Task: estimate the r2SCAN, quasi-harmonic to first order result for Ge4Hf8PdTe8 [R-3m, No. 166].
Answer: average linear CTE at 300 K (r2SCAN) 11.4 ppm/K, mean linear CTE (300–1000 K, r2SCAN) 11.7 ppm/K, mode-averaged Grüneisen parameter at 300 K calculated with the r²SCAN functional 1.20 and thermal pressure coefficient αK_T at 300 K calculated with r²SCAN 1.93 MPa/K

Q: What does r2SCAN, quasi-harmonic to first order give for Sc2Ir3Al9 [C2/c]?
A: The average linear CTE at 300 K (r2SCAN) is 8.3 ppm/K, the mean linear CTE (300–1000 K, r2SCAN) is 9.2 ppm/K, the mode-averaged Grüneisen parameter at 300 K calculated with the r²SCAN functional is 1.54 and the thermal pressure coefficient αK_T at 300 K calculated with r²SCAN is 3.54 MPa/K.